First-principles data

With r2SCAN, we obtain for Na<sub>4</sub>Ag<sub>2</sub>AsP (Amm2, No. 38) a per-atom electron population of the occupied Ag(4d) states of 9.8, a DOS-weighted average of E − E<sub>VBM</sub> over occupied Ag 4d states of -4.44 eV, a per-atom electron population of the occupied As(4s) states of 1.7, a DOS-weighted average of E − E<sub>VBM</sub> over occupied As 4s states of -9.99 eV, a per-atom electron population of the occupied As(4p) states of 4.5 and a DOS-weighted average of E − E<sub>VBM</sub> over occupied As 4p states of -1.45 eV. With r2SCAN, we obtain for potassium formate (Cmcm, No. 63) a per-atom electron population of the occupied K(3p) states of 6.0, a DOS-weighted average of E − E<sub>VBM</sub> over occupied K 3p states of -11.41 eV, a per-atom electron population of the occupied H(1s) states of 0.8, a DOS-weighted average of E − E<sub>VBM</sub> over occupied H 1s states of -5.20 eV, a per-atom electron population of the occupied C(2p) states of 2.0 and a DOS-weighted average of E − E<sub>VBM</sub> over occupied C 2p states of -5.55 eV. With r2SCAN, we obtain for the In-Sn compound In<sub>4</sub>Sn<sub>5</sub> (C2/m, No. 12) a per-atom electron population of the occupied Sn(5p) states of 2.4 and a mean energy of the filled tin 5p states measured from the Fermi level of -2.98 eV. Calculations on C<sub>19</sub>H<sub>13</sub>IN<sub>2</sub>O<sub>2</sub> (P2<sub>1</sub>, No. 4) with r²SCAN+rVV10 yield a per-atom electron population of the occupied N(2p) states of 3.4, a DOS-weighted average of E − E<sub>VBM</sub> over occupied N 2p states of -4.85 eV, a per-atom electron population of the occupied I(5p) states of 4.9 and a DOS-weighted average of E − E<sub>VBM</sub> over occupied I 5p states of -1.59 eV. With r2SCAN, we obtain for the La-Au-In compound La<sub>11</sub>Au<sub>4</sub>In<sub>9</sub> (Cmmm, No. 65) a per-atom electron population of the occupied In(5s) states of 1.2, a mean energy of the filled indium 5s states measured from the Fermi level of -5.43 eV, a per-atom electron population of the occupied In(5p) states of 2.1 and a mean energy of the filled indium 5p states measured from the Fermi level of -1.68 eV. With r2SCAN, we obtain for MoPt2Ge3 (Pmc21) a per-atom electron population of the occupied Ge(4p) states of 2.7 and a mean energy of the filled germanium 4p states measured from the Fermi level of -4.35 eV. With r²SCAN+rVV10, we obtain for the lanthanum zirconium telluride La<sub>2</sub>ZrTe<sub>5</sub> (Pnma, No. 62) a per-atom electron population of the occupied La(5d) states of 1.9, a per-atom electron population of the occupied La(4f) states of 0.2, a DOS-weighted average of E − E<sub>VBM</sub> over occupied La 4f states of -1.81 eV, a per-atom electron population of the occupied Zr(4d) states of 2.8, a DOS-weighted average of E − E<sub>VBM</sub> over occupied Zr 4d states of -2.66 eV and a per-atom electron population of the occupied Te(5s) states of 1.7. With r2SCAN, we obtain for the Pr-Be compound PrBe<sub>13</sub> (Fm-3c, No. 226) a per-atom electron population of the occupied Pr(5d) states of 2.1 and a mean energy of the filled praseodymium 5d states measured from the Fermi level of -2.48 eV.